Computed values

| Formula | System | Theory | Remark | Doping-induced conduction band edge shift (aligned at the host cores) [eV] | Spectral weight P_Km(k) of the conduction band edge state [%] | Percentage contribution of antimony to the conduction band minimum (CBM) [%] |
|---|---|---|---|---|---|---|
| Sb-doped CdTe (F-43m, 2.3×10²⁰ cm⁻³, 1.56% of Te sites substituted) | neutral dopant repeated periodically, cell clamped at the dopant-free r2SCAN+rVV10 lattice, SO coupling ignored | LAK on r²SCAN geometries | not checked against measurements; its carriers are neither clearly free nor bound | 0.027 | 100 | 0.7 |